compound; system; method; quadrupole coupling eQVzz/h of ²⁷Al [MHz]; net spin on the atom (in its Voronoi cell) [electrons]
corundum (Al2O3); N–N complex (N_O–N_O), charge +2, spin 1, about C1 symmetry, nucleus: Al with 4 O at 1.74 to 2.08 Å and 2 N at 1.94 to 2.08 Å, 1.94 Å from the atom with the most spin; PBEsol on HSE06 geometries; 6.80; 0.047
wurtzite AlN; native N interstitial (N_i), charge +2, spin 1/2, about C1 symmetry, nucleus: Al with 4 N at 1.83 to 1.95 Å, 2.75 Å from the atom with the most spin; r2SCAN on HSE06 geometries; 17.4; 0.033